According to B3LYP-D4/C-PCM with 12 explicit outer waters, aqueous [MoO2(C2H2O4)(C2O4)(OH)]⁻ (octahedral, singlet, ligand bound by 3 carboxyl O, protonated at carboxyl O ×2; ligand, in any protonation state: oxalate) has a ⟨r(Mo–O_carboxyl)⟩ of 2.241 Å, a mean Mo–O(oxido) bond length of 1.702 Å, a mean Mo–OH bond distance of 1.912 Å, a n_HB donated to outer-shell waters of 2 and a number of hydrogen bonds donated to the solute by outer-shell water molecules of 8.